Calculated properties

HSE06 predicts that tetragonal Ga$_{5}$AgRu$_{4}$ [P4/mmm, tetragonal] has a theoretical band gap of 0.0 eV.

PBEsol predicts that trigonal Mo$_{3}$NbCN$_{3}$ [P3m1, trigonal] (+0.8% biaxial strain in the (0001) plane) has an electronic density of states near the Fermi level (within about 0.2 eV) of 0.339 states/eV per atom, an E$_{strained}$ − E$_{unstrained}$ of 2.515 meV atom⁻¹ and an average of the two in-plane principal stresses (tension taken as positive) of 5.381 GPa.

PBEsol gives rhombohedral lithium hexachloroniobate [R$\bar{3}$, rhombohedral] a second-order elastic constant C$_{33}$ of 37.08 GPa, a second-order elastic constant C$_{44}$ of 11.32 GPa, a shear sound speed (polycrystalline) of 1.937 km s⁻¹ and a hole effective mass (harmonic mean over directions) of 1.506 m_0.

EAM (force field) predicts that hexagonal AlCo$_{3}$Mo$_{2}$ [P6$_{3}$/mmc, hexagonal] has a Debye temperature from elastic wave velocities of 336.7 K.